crystal, symmetry, system, method, surface energy [J/m2]
PbPd4Sb3(10-10) surface, No. 187, -, r2SCAN, 0.79
ordered ZnTe0.25S0.75(331) surface, No. 215, -, r2SCAN, 0.54
FeO6Sr4(100) surface, No. 15, -, r2SCAN, 0.86
Al2Mg2Ni7Pr(11-20) surface, No. 166, NSP calculation, r2SCAN, 1.55
Mn2VGe, Fm-3m, (210) surface, r2SCAN, 1.56
BaRu4Sn6(103) surface, No. 121, -, RPBE, 0.96
Au5Ge3La2(120) surface, No. 72, -, r2SCAN, 0.88
CaBe8Cd7Ge16P32, I-4, (211) surface, r2SCAN, 0.76